{"formula": "BeSiO3 (01-12) surface", "sg": "R-3c", "xc": "r2SCAN", "specific surface energy [J m⁻²]": 1.01}
{"formula": "α-gallium oxide", "sg": "R-3c", "xc": "HSE06", "net magnetization [μB/atom]": 0.00}
{"formula": "Y2Ir3Cu", "sg": "P4332", "xc": "r²SCAN, with independent particles", "extinction coefficient κ of the film at a wavelength of 193 nm": 2.00, "n (film, λ = 193 nm)": 1.60, "film thickness required to reach an optical density of 3 at 193 nm [nm]": 54}
{"formula": "Ti7O8N3", "sg": "C2/m", "xc": "r²SCAN, for the best-conducting or the mean polarisation", "lowest plasmon excitation energy (polarization-averaged or polarized along the best-conducting direction) [eV]": 1.77}